Calculated properties

At the r2SCAN+rVV10 level, 1L-SnSe in the SnS-type phase (at +4% biaxial strain, uniform polarization reversal at fixed lattice, s is the path length over all atoms) (remark: not checked against measurements) shows an energy relative to the start at s = 0.2 Å of 40.0 meV per 4-atom cell, an energy relative to the start at s = 0.4 Å of 97.4 meV per 4-atom cell, an energy relative to the start at s = 0.62 Å of 122.7 meV per 4-atom cell, an energy relative to the start at s = 0.78 Å of 109.2 meV per 4-atom cell and an energy relative to the start at s = 0.97 Å of 91.8 meV per 4-atom cell.